1. β-Si3N4(0001) with a mixed termination of 6.0 NH2 nm⁻² and 6.0 NH nm⁻², etch step (*N)2SiF2 + HCl(g) + NH3(g) → (*N)SiClF2 + *NH + NH3(g) (HCl breaking the Si-N back bond, with NH3 as the proton's relay; once the site has reacted with 1 HF; the site also has a dative bond to *NH2), 1.50 nm² cell: r2SCAN+rVV10 (remark: other bonds change too) highest occupied energy level of the slab relative to vacuum after the reaction step and removal of any gaseous product -4.76 eV, vacuum-referenced energy of the slab's lowest unoccupied state after reaction and desorption of any volatile product -0.88 eV, post-reaction outward dipole of the simulation cell minus that of the pre-reaction surface (any gas-phase product excluded) -0.14 e Å
2. amorphous SiO2 slab terminated with OH at an areal density of 4.1 nm⁻², etch step (*O)3SiF + CF4(g) → (*O)2SiF2 + *OCF3 (CF4 breaking the Si-O back bond), at the Si that starts bonded to F at 1.58, O at 1.60, O at 1.61 and O at 1.63 Å, whose 1.63 Å bond breaks, 1.45 nm² cell: transition-state theory on HSE06-D3(BJ)//r2SCAN+rVV10 with a CCSD(T) cluster correction (remark: r2SCAN+rVV10 missed its lab check on barriers; one patch of a glass that a learned potential made; one site of one small amorphous model; the reference surface relaxed to a lower form; the surface is metastable, as it has a lower form) log10(r/s⁻¹) for barrier crossing per vacant site from the gas at 1 Torr and 25 °C -50.4, log10(r/s⁻¹) for barrier crossing per vacant site from the gas at 1 Torr and 250 °C -27.8, log10(r/s⁻¹) for barrier crossing per vacant site from the gas at 1 Torr and 600 °C -15.6, log10 of the rate constant in s⁻¹ for passage from the adsorbed state through the TS at 25 °C -44.1, log10 of the rate constant in s⁻¹ for passage from the adsorbed state through the TS at 250 °C -20.1, log10 of the rate constant in s⁻¹ for passage from the adsorbed state through the TS at 600 °C -7.3
3. ruthenium (0001) bearing a complete H adlayer in the fcc positions, surface Ru atom (bonded to 4 H and 9 Ru; 0.1 Å above the adsorbate-free surface's top heavy atom) beside intact adsorbed SO2, coverage 0.99 per nm²: r2SCAN ΔSCF on r2SCAN+rVV10 geometries (remark: a bond of the surface opens) Ru 3d5/2 core-level binding energy (CLBE, Fermi-level reference, aligned to one measured peak) 279.96 eV, Ru 3d5/2 binding energy shift relative to the substrate peak -0.04 eV, Ru 3d5/2 CLS in the initial-state approximation, relative to the substrate peak -0.17 eV, Ru 3d5/2 core-level shift from the substrate line (final-state part only) 0.13 eV
4. low-density a-InGaZnO4 (ρ = 4.75 g/cm³), O atom (of a hydroxyl; neighbours In at 2.13 Å (which has 5 O), In at 2.14 Å (6 O); H at 0.965 Å; 0.96 Å from the defect) at interstitial H (charge +1; as a hydroxyl; nearest metals In at 2.6 Å, In at 2.7 Å, Zn at 3.0 Å, Zn at 3.6 Å and Zn at 3.8 Å): r2SCAN with half a core hole (remark: such values missed their lab check; a learned potential made the glass) chemical shift of the O K absorption edge onset vs. the same atom with the defect absent 1.94 eV, O K-edge absorption centroid shift relative to the same atom without the defect 1.41 eV
5. AlCl3* → AlCl2* + Cl* on Al/Co-terminated CoAl(110) with 3.3 preadsorbed CH2CHCH2 per nm², 0.91 nm² cell: r2SCAN+rVV10//rev-vdW-DF2 (remark: the same calculation in rev-vdW-DF2 missed its lab check on clean surfaces' barriers; the barrier may be too high, as the path starts above the reactants' lowest state; the saddle has no imaginary mode on a rigid slab; the layer rearranges into a higher form than its reference, and a lower one may exist; the slab's lower magnetic state isn't used) forward activation barrier from the adsorbed reactant 0.66 eV, TS energy vs. gas-phase reactant -2.03 eV
6. Si(100)-(2×1), with one NH2 and one H on each dimer, and every NH2 on the same side of the row, reaction N-H* + HfCl4 → N-HfCl3* + HCl (first ligand exchange), 1.18 nm² cell: RPBE//r2SCAN+rVV10 (remark: r2SCAN+rVV10 missed its lab check on barriers; a higher saddle may lie on the way; the path ends above the lowest product, and the step's own rise may be far lower) overall barrier height, largest energy difference between any state and a later, higher one, counting desorption 1.26 eV
7. a 3-atom Zn cluster on bare Ge(100), with buckled dimers (p(2×2)), lowest form found, unreacted with the surface: DFT (PBEsol) (remark: the same calculation in r2SCAN+rVV10 missed its lab check; may include a change of the surface itself) Eb/n relative to isolated adatoms (positive = attractive) 0.26 eV, binding energy of one atom to the rest of the adsorbed cluster, relative to an isolated adatom (positive if bound) 0.42 eV, energy per atom above the bulk-metal reference 0.25 eV, energy released per atom on forming the adsorbed cluster from free gas-phase atoms (positive if exothermic) 1.33 eV
8. anatase TiO2, zinc incorporated on the titanium sublattice, net spin 1 μB at charge -1 and 0 μB at charge -2: DD-r2SCAN (remark: one charge is never the lowest (negative U); such values missed their lab check) vertical photoluminescence energy for electron capture at charge -1 1.18 eV
9. oxygen vacancy (V_O) in the vicinity of the Al2O3/Ge(001) interface, 0.4 Å into the amorphous Al2O3 from interface 1, the upper (001) face of Ge against Al2O3, at a site bonded to 1 Al + 2 Ge: HISS (remark: one site in one model; includes a wider rearrangement of the stack; the carrier is trapped on other atoms nearby; its rebonding leaves an atom further out short of a bond; not converged with the cell's size; the same calculation in HSE06 missed its lab check) spacing of the (q/q−1) and (q+1/q) charge transition levels, U_eff = ε(q/q−1) − ε(q+1/q), at q = -1 -0.93 eV
10. gas-phase dissociation FeCpMe(CO)2 → FeCpMe(CO) + CO: r2SCAN-D4//ωB97X-D3(BJ) (remark: not checked against measurements) 0 K bond dissociation energy 1.84 eV
11. the aqueous equilibrium [Ba(C2H7O7P2)(H2O)6]⁺ + H2O ⇌ [Ba(C2H6O7P2)(H2O)7] + H⁺, ligand, in any protonation state: 1-hydroxyethane-1,1-diphosphonate: r2SCAN-D4/SMD//B3LYP-D4 with 12 explicit outer waters (remark: the same calculation in ωB97M-V/SMD missed its lab check; the method's mean absolute error on like measurements is 2.6 log units) acidity constant pK_a at 25 °C -5.3
12. H adatom on Si-terminated tetragonal WSi2(112) at an initial F coverage of 7.2 nm⁻², 1.24 nm² cell: r2SCAN+rVV10//rev-vdW-DF2 (remark: the same calculation in rev-vdW-DF2 missed its lab check on clean surfaces; the surface itself rearranges; may include a further rebuilding of the surface) energy of formation from H2(g) -0.39 eV, adsorption energy difference from the bare surface (positive if weaker) 0.30 eV
13. amorphous In-Ga-Zn oxide (In:Ga:Zn = 10:1:1), In atom (bonded to 6 O; 3.63 Å from the defect) at interstitial H (charge -1; as a hydroxyl; nearest metals Ga at 2.7 Å, Zn at 2.7 Å, In at 2.8 Å, In at 3.0 Å and In at 3.2 Å): DFT (r2SCAN) (remark: such values missed their lab check, which had only other elements; a learned potential made the glass; it may ionize in a larger cell; metals trap two of the electrons, and in HSE06 such forms are almost never as stable as charge +1; includes a lasting rearrangement of the glass; the sign means little, as η is near 1) quadrupole coupling constant C_Q of ¹¹⁵In 134 MHz, asymmetry ηQ of the quadrupole coupling tensor 0.95
14. monoclinic ZrO2 (#14), fluorine–gallium complex (F(O)–Ga(Zr)), charge -2, on the O site with 3 Zr at 2.05 to 2.16 Å: DFT (r2SCAN) QTAIM charge of a single O atom 2.3 Å away from the defect centre -1.29 e, QTAIM charge of a single O atom 2.4 Å away from the defect centre -1.28 e, QTAIM charge of a single O atom 2.5 Å away from the defect centre -1.32 e, QTAIM charge of a single Zr atom 2.8 Å away from the defect centre 2.67 e, QTAIM charge of a single O atom 2.9 Å away from the defect centre -1.33 e, QTAIM charge of a single O atom 3.0 Å away from the defect centre -1.32 e
15. LaCl3(10-10) slab, reaction La* + 3 Cl* + 2 HCOOH(g) → La vacancy + LaCl(HCOO)2(g) + 2 HCl(g) at a top La atom (originally bonded to 8 Cl), 1.96 nm² cell: r2SCAN+rVV10 (remark: this method missed its lab check on which materials etch) overall reaction energy, normalised to the number of atoms removed 4.58 eV
16. Ru(dmbd)(CO)3 adsorbed on Al-terminated RuAl(100) precovered with 1.9 CH3CH(CH2)CH3 per nm², 1.61 nm² cell, dmbd: 2,3-dimethylbutadiene: rev-vdW-DF2 shortest Ru–Al bond length between adsorbate and surface 2.85 Å, shortest C–Al bond length between adsorbate and surface 2.05 Å, shortest O–Al bond length between adsorbate and surface 1.89 Å, longest Ru-C bond length in the adsorbate 2.25 Å, longest C-C bond length in the adsorbate 1.50 Å, longest C-O bond length in the adsorbate 1.30 Å
17. gas-phase reaction Mg(Me-amd)2 + H2O → Mg(OH)(Me-amd) + HMe-amd, Me-amd: N,N'-dimethylacetamidinato: transition-state theory on ωB97M(2)//PBE0-D3(BJ) (remark: not checked against measurements; the saddle lies below the separated products; the reactants first form a complex; the barrier from the reactants' complex may be much higher) log10 k_eff (s⁻¹) per molecule at 100 Pa co-reactant pressure and 200 °C 4.4, log10 k_eff (s⁻¹) per molecule at 100 Pa co-reactant pressure and 300 °C 5.4, log10 k_eff (s⁻¹) per molecule at 100 Pa co-reactant pressure and 400 °C 5.6
18. sapphire (Al2O3), nickel in an interstitial position, charge +2, spin 1, about S6 symmetry, nucleus: Al with 6 O at 1.81 to 2.08 Å, 2.83 Å from the atom with the most spin, mean of 6 alike: hybrid DFT (HSE06) (remark: the isotropic part lacks core polarization) isotropic ²⁷Al HFCC -0.97 MHz, ²⁷Al dipolar hyperfine coupling b (A∥ = a_iso + 2b) 0.77 MHz
19. Hf1 O4 Zr1 (#7), aluminum–tungsten complex (Al(Zr)–W(Hf)), polar orthorhombic phase, Hf and Zr in alternate (001) planes, charge 0, spin 1/2, about C1 symmetry, nucleus: O with 1 W at 1.91 Å, 1 Hf at 2.23 Å and 1 Zr at 2.23 Å, 1.91 Å from the atom with the most spin: DD-PBE0 on HSE06 geometries isotropic hyperfine interaction with the oxygen-17 nucleus 1.33 MHz, ¹⁷O anisotropic hfi parameter (A∥ − a)/2 -5.80 MHz, nuclear quadrupole coupling constant of ¹⁷O 3.09 MHz, Voronoi spin population of the atom 0.033 electrons
20. OH-terminated 4H-SiC(0001), one OH per outermost Si atom, ordered monolayer of the silanetriol C4H12O3Si (O-H* + R-Si(OH)3 → O-Si(OH)2R* + H2O, R = butyl), 3.49 molecules per nm², 2 per cell: optB88-vdW on rev-vdW-DF2 geometries (remark: not checked against measurements; on the hexagonally stacked one of this polytype's two terraces; the silanes aren't cross-linked) grafting energy per molecule from the vapour onto the ungrafted surface (favourable when negative) -0.89 eV
21. Mo(110) with no preadsorbed species, band of the bend of OH bonded to three Mo (the higher in wavenumber of 2 such; one mode per cell) at the reacting site after the step H2O → OH* + H* (H2O dissociates at a bond to H), 1.1 nm² cell: rev-vdW-DF2 (remark: such values missed their lab check in r2SCAN+rVV10; the product may have lower forms) band position (harmonic approximation) 588 cm-1
22. rutile SnO2 (#136), yttrium incorporated on the tin sublattice, net spin 2 μB at charge +1 and 1 μB at charge 0: DD-r2SCAN (1+/0) CTL above the VBM 0.96 eV, donor ionization energy (1+/0) 3.03 eV
23. otherwise clean InAs(001)-β2(2×4), reaction AsH2C(CH3)3(g) + CH3* → AsHC(CH3)3* + CH4(g) (exchange with a surface group; the molecule's H atom bonds to the surface group's C atom, and the rest of the molecule stays on the surface) at a surface In atom at the trench's edge, a neighbouring As bears H, 2.96 nm² cell: rev-vdW-DF2//r2SCAN+rVV10 (remark: not checked against measurements) transition-state energy relative to the adsorbed state 1.24 eV, ΔETS with reactants at infinite separation as reference 0.47 eV, reverse barrier from the adsorbed products 1.43 eV
24. amorphous In-Ga-Zn oxide (In:Ga:Zn = 2:1:2), Zn atom (bonded to 4 O; 2.61 Å from the defect) at an O vacancy (charge +2; the missing O was bonded to 2 In and 1 Zn; nearest metals In at 2.3 Å, Zn at 2.6 Å, Zn at 2.8 Å, In at 2.9 Å and Zn at 3.2 Å): DFT (r2SCAN) (remark: such values missed their lab check; a learned potential made the glass; the sign means little, as η is near 1) nuclear quadrupole coupling constant C_Q of ⁶⁷Zn 18.7 MHz, asymmetry ηQ of the quadrupole coupling tensor 0.98
25. beta-Ga2O3 (C2/m), C on O's site next to Ge on Ga's site, charge 0, spin 1/2, on the Ga site with 4 O at a mean 1.84 Å and the O site with 3 Ga at a mean 1.87 Å, about C1 symmetry, nucleus: O with 3 Ga at 1.85 to 1.94 Å, 2.75 Å from the atom with the most spin: r2SCAN on HSE06 geometries (remark: in a test radical the isotropic part was over 25% off the all-electron value) isotropic hyperfine interaction with the oxygen-17 nucleus -31.0 MHz, ¹⁷O anisotropic hfi parameter (A∥ − a)/2 -8.32 MHz
26. atomic Cl on the Si-terminated hexagonal MoSi2(10-11) surface, 1.4 Cl atoms/nm², most stable site: rev-vdW-DF2 maximum host-atom displacement 0.69 Å, E_strain(host) 0.53 eV
27. the gas-phase ligand exchange CoCp2 + Al(CH3)3 → Co(CH3)Cp + Al(CH3)2Cp: transition-state theory with Eckart tunneling on PW6B95-D3(BJ)//ωB97X-D3(BJ) (remark: not checked against measurements; in ωB97M-V at 300 °C it's limited by the products' separation, so only an upper bound; needs a change of spin, so may be far slower; another path, which needs no crossing of spins, may set the rate) log10 of the high-pressure-limit rate constant (cm³ molecule⁻¹ s⁻¹) at 100 °C on the quartet surface -21.7, log10 of the high-pressure-limit rate constant (cm³ molecule⁻¹ s⁻¹) at 200 °C on the quartet surface -18.7, log10 of the high-pressure-limit rate constant (cm³ molecule⁻¹ s⁻¹) at 300 °C on the quartet surface -16.8, log10 of the high-pressure-limit rate constant (cm³ molecule⁻¹ s⁻¹) at 400 °C on the quartet surface -16.0
28. gaseous BiBr, name: bismuth monobromide: binary-encounter-Bethe (BEB) theory on G0W0 levels//ωB97X-D3(BJ) (remark: not checked against measurements) electron ionization (EI) cross-section peak energy 51 eV
29. the reaction Co(CH2CHCH2)(CO)3* → Co(CH2CHCH)(CO)3* + H* on Si-terminated CoSi2(111) precovered with 2.7 N(CH3)2 per nm², 1.49 nm² cell: rev-vdW-DF2 (remark: this method missed its lab check on clean surfaces' barriers; it binds differently on the clean surface) ΔEa,app (covered − clean), with gas-phase reference states 0.19 eV
30. Ta2AlC (P63/mmc), N migration by the interstitial mechanism: r2SCAN+rVV10 on rescaled r2SCAN geometries (remark: not checked against measurements) migration energy Em within the (001) plane excluding ZPE 2.80 eV, energy barrier to diffusion parallel to the (001) plane with zero-point vibrational energy from r2SCAN 2.76 eV
31. bixbyite In2O3, molybdenum–vacancy complex (Mo(In)–V(In)), on the In site with 6 O neighbours at a mean 2.18 Å and the In site with 6 O neighbours at a mean 2.19 Å, net spin 1 μB at charge +1 and 0 μB at charge 0: hybrid DFT (HSE06) (remark: one charge is never the lowest (negative U); the carrier changes its orbital on the way; the host also self-traps holes; such barriers missed their lab check, and real ones can be far lower) Marcus barrier for hole capture in charge state 0 0.00 eV
32. amorphous indium-gallium oxide (2:1 In:Ga), O atom (bonded to 2 In and 2 Ga; 3.32 Å from the defect) at an O vacancy (charge +2; the missing O was bonded to 2 In and 2 Ga; nearest metals In at 1.8 Å, Ga at 2.1 Å, In at 2.2 Å, Ga at 2.6 Å and Ga at 3.4 Å): DFT (r2SCAN) (remark: such values missed their lab check; a learned potential made the glass; includes a lasting rearrangement of the glass) C_Q (e²qQ/h) of ¹⁷O 1.50 MHz, asymmetry ηQ of the quadrupole coupling tensor 0.79